DFT results

In2SbBi in R3m, rhombohedral by DFT (PBEsol) -> density 6.419 g/cm³, mean distance to the nearest neighbour 2.847 Å, lattice constant a 4.678 Å, lattice constant c 22.95 Å, mean distance from the In site to its 4 nearest neighbours 2.866 Å
Ni6PdMn in P4/mmm, tetragonal by DFT (PBEsol) -> density 9.556 g/cm³, mean distance to the nearest neighbour 2.479 Å, lattice constant a 3.546 Å, lattice constant c 7.098 Å, mean distance from the Pd site to its 12 nearest neighbours 2.534 Å